DFT results

Q: What does B3LYP-D4/C-PCM give for the second transition state in the aqueous cleavage of the Si-H bond of SiH(SiH3)2-H (a cluster model of silicon) by water (helped by F⁻) (3 further explicit waters, etchant at 1 mol/L, associative path; at this point: Si-H breaks and 2 H transfers)?
A: The Si(central)–H(leaving) bond length is 1.920 Å and the absolute value of the imaginary frequency is 1212 cm-1.

Q: What does rev-vdW-DF2 give for CHCHCCHCH* on Mo(110)?
A: The minimum adsorbate–surface C–Mo distance is 2.15 Å, the max. C-H bond length (adsorbate) is 1.13 Å and the longest intra-adsorbate C-C bond length is 1.45 Å.

Q: What does PBEsol ΔSCF on r2SCAN+rVV10 geometries give for a surface O atom (bonded to H and 5 Mg; donating an H bond to Cl; 0.1 Å above the adsorbate-free surface's top heavy atom) beside reacted HCl (split into Cl (on Mg) and H (on O)) on bare MgO(100) surface (adsorbate coverage of 0.71 per nm²) (remark: its lab check passed, but had no case like this; other products may be lower)?
A: The E_B(O 1s) (adsorbate-free surface E_vac = 0, calibrated to one experimental line) is 536.01 eV and the ΔE_B(O 1s) relative to the substrate line is 1.97 eV.

Q: What does DD-r2SCAN give for a vacant As site (Va_As) in zinc-blende gallium arsenide (No. 216) (spin state with total moment 0 μB for defect charge +3 and 1 μB for defect charge +2) (remark: one charge is never the lowest (negative U); other motions may carry the capture; such barriers missed their lab check, and real ones can be far lower)?
A: The nonradiative electron capture barrier in the Marcus approximation, charge state +3 before capture is 0.40 eV.

Q: What does harmonic transition-state theory on r2SCAN+rVV10//rev-vdW-DF2 give for the loss of one H atom from adsorbed AlHF2 to the Al/Ir-terminated IrAl(110) surface, leaving AlF2* and H* (remark: the same calculation in rev-vdW-DF2 missed its lab check on barriers; a bond is so stretched that an adsorbate may be little more than its pieces)?
A: The log10 of the rate constant of the forward reaction in s⁻¹ at 200 °C is 11.3, the log10 of the rate constant of the forward reaction in s⁻¹ at 300 °C is 11.7 and the log10 of the rate constant of the forward reaction in s⁻¹ at 400 °C is 11.9.

Task: estimate the LAK + Boltzmann transport with a constant relaxation time result for Pt3Al intermetallic (No. 127) (r2SCAN-optimized geometry) (remark: the same calculation in r2SCAN missed its lab check on Hall coefficients for a constant mean free path; the mean Hall coefficient's sign depends on the scattering that is assumed).
Answer: ordinary Hall coefficient R_0 at 295 K in a weak field parallel to a (negative for electron-like carriers) 1.23 ×10⁻¹⁰ m³/C, low-field ordinary Hall coefficient R_H at 295 K for B ∥ c 3.18 ×10⁻¹⁰ m³/C and orientationally averaged weak-field ordinary Hall coefficient at 295 K 1.88 ×10⁻¹⁰ m³/C

Q: What does r2SCAN+rVV10 give for the reaction Mo(cht)(CO)3 → Mo(cht)(CO)2* + CO (Mo(cht)(CO)3 = tricarbonyl(cycloheptatriene)molybdenum) at a full inhibitor layer of acetylacetone (enol) (bound by Hacac + OH* → C5H7O2* + H2O; 3.6 per nm²) on amorphous Al2O3 with 7.2 OH per 100 Å² of surface (1.11 nm² surface unit cell) (remark: a surface atom is drawn up, over an unknown barrier; an unconfirmed saddle; one patch of a glass that a learned potential made; the slab has a lower form)?
A: The r‡(Mo–O) for the reacting atoms is 2.60 Å and the r‡(Mo–C) for the reacting atoms is 2.74 Å.

Q: What does CCSD(T)//ωB97X-D3(BJ) give for dissociative ionization of gaseous TiH2F into TiHF + H⁺ + 2 e⁻ by electron impact (remark: not checked against measurements)?
A: The reaction threshold energy from thermochemistry at 0 K is 16.39 eV.

Task: estimate the r2SCAN on r2SCAN+rVV10 geometries result for an O atom (bonded to C; one of 3 alike) of intact adsorbed Mo(CO)6 on clean W(110) (adsorbate coverage of 0.88 per nm²) (remark: at best metastable, as a reacted form is lower).
Answer: ground-state QTAIM charge of O -1.12 e and range of initial-state O 1s core-level shifts among like atoms (max − min) 0.10 eV

Task: estimate the r2SCAN-D4//ωB97X-D3(BJ) result for an intermediate of the gas-phase ligand exchange Rh(cod)Cp + Al(CH3)3 → Rh(CH3)(cod) + Al(CH3)2Cp (singlet, with both the old and the new bonds; cod: 1,5-cyclooctadiene) (remark: not checked against measurements).
Answer: enthalpy change from the free reactants at 298 K 7.8 kJ mol⁻¹

Q: What does ωB97M-V//r2SCAN+rVV10 give for the reaction Ru(chd)(CO)2* + H2 → Ru(chd)(CO)2(H2) (which leaves the surface) on amorphous SiO2 with 4.1 OH per nm², carrying the product of Ru(chd)(CO)3 → Ru(chd)(CO)2* + CO (1.45 nm² surface unit cell) (remark: not checked against measurements; one patch of a glass that a learned potential made; the precursor's own reaction is doubtful; the slab has a lower form)?
A: The ΔE, separated reactants → adsorbed products is -0.46 eV, the energy of the separated products relative to the separated reactants is 0.30 eV and the ΔE_des (gaseous product) is 0.77 eV.

Task: estimate the DFT (r2SCAN) result for a Zn atom (bonded to 4 O and 1 H; to 5 O without the defect; 1.72 Å from the defect) at an O vacancy holding two H (charge 0; as two H on metals; the missing O was bonded to 2 In and 2 Zn; nearest metals Zn at 1.9 Å, Zn at 2.3 Å, In at 2.4 Å, In at 2.6 Å and Zn at 2.7 Å) in amorphous In-Zn oxide (In:Zn = 1:3) (remark: not checked against measurements; a learned potential made the glass; includes a lasting rearrangement of the glass; with the core hole its sign may differ).
Answer: initial-state Zn 1s core-level shift (CLS) from the mean Zn binding energy in the defect-free film 0.44 eV and defect-induced initial-state shift in the Zn 1s binding energy of the same atom 0.24 eV

Q: What does hybrid DFT (HSE06) give for polar orthorhombic (Pca21) ZrO2 with N on 6.25% of the anion sites and compensating vacancies on 3.12% of the O sites (stress-free, Zr32O58N4 cell, single domain, axis 1 the long one and 3 along the polarization as counted from fluorite) (remark: not checked against measurements; the polar phase is strongly distorted; a more distorted form of the stress-free polar phase is lower)?
A: The elastic tensor component C11 is 347 GPa, the elastic tensor component C22 is 428 GPa, the elastic tensor component C33 is 422 GPa, the elastic tensor component C23 is 139 GPa, the elastic tensor component C13 is 102 GPa and the elastic tensor component C12 is 133 GPa.

Q: What does DFT (r2SCAN) give for F incorporated on the Si sublattice (F_Si) in ruthenium monosilicide (No. 221) (remark: not checked against measurements; may not be converged with the cell's size)?
A: The E_f − E_f,min for F sites, Ru-rich limit bounded by zero native defect formation energy is 0.00 eV, the E_f − E_f,min for F sites, Si-rich limit bounded by zero native defect formation energy is 0.82 eV and the formation energy above that of the most favorable F site, for chemical potentials at the middle of their allowed range is 0.09 eV.

Task: estimate the HSE06-D3//r2SCAN+rVV10 result for Hf(NMe2)4 adsorbed on β-Si3N4(0001) with 6.0 OH and 6.0 NH per nm² (coverage 0.67 per nm², reacted: HfC8H25N4 (with H from the surface, on O)) (remark: not checked against measurements; the surface is metastable, as it has a lower form; other products may be lower).
Answer: reactive chemisorption energy, gas-phase reference (negative = exothermic) -2.07 eV

Task: estimate the HISS result for N on O's site in amorphous In-Ga-Zn oxide (In:Ga:Zn = 5:1:6) (at an O site originally bonded to In at 2.14 Å, In at 2.20 Å, In at 2.21 Å) (remark: a learned potential made the glass; not checked against measurements, and a related check on crystals missed; one site in one model).
Answer: reaction energy for filling the oxygen vacancy with ½N2 (charge state 0 → -1, Fermi level at the CBM, negative if favorable) 1.51 eV and reaction energy for filling the oxygen vacancy with ½N2 (charge state +2 → -1, Fermi level at the CBM, negative if favorable) 1.30 eV